DFT results

bixbyite In2O3 [Ia-3], Mg on In's site next to a vacancy of In
functional: r2SCAN
remark: the host may rearrange around v_In(+1)
binding energy (positive if they attract) (Mg_In(-1) + v_In(+1) → Mg_In–v_In(0)): 0.93 eV

gallium aluminum phosphide (Ga3AlP4) [P-43m], point defect v_P
functional: r²SCAN with HSE06 band edges
remark: further charges may be stable
unpaired electrons (charge +3): 0.00
unpaired electrons (charge +1): 0.00
unpaired electrons (charge 0): 1
unpaired electrons (charge -1): 0.00
unpaired electrons (charge -3): 0.00

ZrAs [Fm-3m], (100) surface, ending in ZrAs over ZrAs
functional: r2SCAN
work function: 3.75 eV

spinel AgIn5S8, point defect F_S, 16e site at (0.87, 0.87, 0.87), most favorable growth conditions for the defect
functional: r²SCAN with HSE06 band edges
formation energy with Fermi level in mid gap: -0.55 eV

gadolinium tungsten oxide (Gd2W4O15) [P21/c], (001) surface plane, terminated by O over Gd and O, from the bulk band edges
functional: HSE06
electron affinity: 1.53 eV

MgWxMo1−xO4 (x = 0.65) [P2/c], random mixed crystal
functional: r2SCAN
formation energy: -2.60 eV/atom

calcium hafnium oxide (Ca2Hf7O16) [R-3], point defect v_Hf, Wyckoff position 18f (0.0, 0.37, 0.89), at the chemical potential limit most favorable to the defect
functional: r²SCAN with HSE06 band edges
formation energy with Fermi level at valence band top (charge -4): 13.34 eV

diamond cubic Si [Fd-3m], point defect S_Si
functional: HSE06
transition level above valence band (+2/+1): 0.54 eV
transition level below conduction band (+2/+1): 0.61 eV
transition level above valence band (+1/0): 0.91 eV
transition level below conduction band (+1/0): 0.24 eV
experiment: Si (Fd-3m): defect level below the conduction band 0.61 eV (for S, substitutional double donor, second ionization (+/2+)), defect level below the conduction band 613.5 meV (for S, double donor, singly ionised centre (+/2+), isolated, ground state 1s(A1)), defect level below the conduction band 0.37 eV (for S, 300 K, donor)

rutile GeO2 [P42/mnm], N on O's site next to Si on Ge's site
functional: PBE0
remark: N_O–Si_Ge(+4) has rearranged away from the named sites; the host may rearrange around N_O(+4)
binding energy (positive if they attract) (N_O(+4) + Si_Ge(0) → N_O–Si_Ge(+4)): 1.70 eV

SrCa2Se3 [P-3m1], interstitial Se, in the growth that favours it most
functional: r²SCAN+rVV10 with HSE06 band edges
formation energy with Fermi level in mid gap: 1.90 eV

α-quartz SiO2 [P3221], C_O-F_i
functional: HSE06
remark: C_O–F_i can rearrange into a lower defect
transition level above valence band (+1/0): 2.38 eV
transition level below conduction band (+1/0): 5.41 eV
transition level above valence band (0/-1): 5.58 eV
transition level below conduction band (0/-1): 2.20 eV

calcium phosphide (CaP4) [P21/c], (001) surface plane, terminated by P over P and P, from the bulk band edges
functional: HSE06
ionization energy: 5.45 eV

BaFe2(PO4)2 [P1], (001) surface, ending in half a plane of Ba over O, P and 2 O, from the bulk band edges
functional: HSE06
ionization energy: 4.01 eV

lead oxide (PbO) [Fmm2]
functional: HSE06
theoretical layer band gap: 3.47 eV

zinc blende InP [F-43m], (100) surface plane, terminated by half a plane of In over P, from the bulk band edges
functional: r²SCAN+rVV10
electron affinity: 3.88 eV
experiment: electron affinity 4.3 eV ((100) face, cleaned and annealed surface, UV photoemission)

Bi1 Mn1 O5 P1 [P21/c], (10-1) surface plane, terminated by O over O, O and BiMn
functional: r²SCAN+U
empty surface states below conduction bottom: 0.39 eV
tensile surface stress averaged over directions: 1.1 N/m

magnesium zinc selenide (Mg3ZnSe4) [P-43m], (211) surface plane, terminated by half a plane of Mg2Se2 over MgZnSe2, from the bulk band edges
functional: HSE06
electron affinity: 4.02 eV

O24 P6 Sr1 Zr4 [R-3], point defect Sr_Zr, 6c (0, 0, 0.15)
functional: r²SCAN with HSE06 band edges
remark: further charges may be stable
zero phonon line (electron capture at charge -1): 4.12 eV
relaxation energy (electron capture at charge -1): 1.56 eV
mean phonon energy (electron capture at charge -1): 82 meV
lower bound on the Huang Rhys factor (electron capture at charge -1): 18.9
classical barrier to nonradiative capture (electron capture at charge -1): 1.05 eV
emission peak if radiative (electron capture at charge -1): 2.56 eV

Be1 N4 Si2 Zn1 [I-4], point defect Al_Be
functional: r²SCAN with HSE06 band edges
transition level above valence band (+1/0): 4.71 eV
transition level below conduction band (+1/0): 0.07 eV

Ba1 N2 Si1 [Cmce], point defect Fe_Si
functional: HSE06
transition level above valence band (-1/-2): 2.81 eV
transition level below conduction band (-1/-2): 1.32 eV

NbRh intermetallic [P4/mmm], interchange of one Nb atom and one Rh atom, charge: 0
functional: r2SCAN
energy to exchange two nearby atoms: 1.27 eV

half-Heusler LiAlSi, (100) surface plane, terminated by half a plane of Si over LiAl, from the bulk band edges
functional: r2SCAN
electron affinity: 4.48 eV

PbxMg1−xS (x = 0.636) [Fm-3m], random mixed crystal
functional: HSE06
theoretical band gap: 1.82 eV

B6 O13 Zn4 [I-43m], point defect v_Zn, under the most favorable growth conditions for the defect
functional: r²SCAN with HSE06 band edges
formation energy with Fermi level in mid gap: 2.32 eV

Zr(Se1−xOx)2 (x = 0.0305) [P-3m1], random mixed crystal
functional: HSE06
remark: The cell didn't keep the structure that is given, since its atoms moved up to 0.9 Å from their sites, so its values are those of a distorted form
theoretical band gap: 1.06 eV

ScxTi1−xN (x = 0.733) [Fm-3m], random mixed crystal
functional: r2SCAN
remark: Its Ti was calculated without spin, though such an ion may have a moment. In our three tests the state with spin was the lower, so these values may be a wrong state's
mixing energy: 3.6 meV/atom
interaction parameter: 0.037 eV per shared site
density: 4.60 g/cm³
volume above Vegard's law: -0.7 %

m-HfO2, C_O-v_O
functional: r2SCAN
remark: C_O–v_O(+8) may not be converged
metastable transition level above valence band (+8/+7): 1.15 eV

CuHg2AlTe4 [Pmn21], Fe on Cu's site
functional: r²SCAN+rVV10 with HSE06 band edges
transition level above valence band (+1/0): 0.67 eV
transition level below conduction band (+1/0): 0.34 eV

BaMg4Zn intermetallic [Pmma], (100) surface plane, terminated by half a plane of Mg over Mg and BaMgZn
functional: r2SCAN
tensile surface stress averaged over directions: 0.1 N/m

Ta2GaC MAX phase, (10-10) surface plane, terminated by half a plane of C over Ta2Ga
functional: r2SCAN
outer atoms move out from slab middle (C): -0.13 Å

tetragonal BaTiO3, point defect Cr_Ba
functional: DD-RSH-CAM
remark: further charges may be stable; By its imaginary polar vibration the perfect crystal would distort at 0 K, and these numbers are for the undistorted form
transition level above valence band (+3/+1): 0.93 eV
transition level below conduction band (+3/+1): 3.41 eV
transition level above valence band (+1/0): 2.53 eV
transition level below conduction band (+1/0): 1.81 eV

rutile TiO2 [P42/mnm], Ga on Ti's site next to Ga on Ti's site
functional: HSE06
remark: sensitive to the host's soft mode; Ga_Ti–Ga_Ti can rearrange into a lower defect
metastable transition level above valence band (0/-1): 0.46 eV
metastable transition level below conduction band (0/-1): 2.93 eV
metastable transition level above valence band (-1/-2): 0.28 eV
metastable transition level below conduction band (-1/-2): 3.10 eV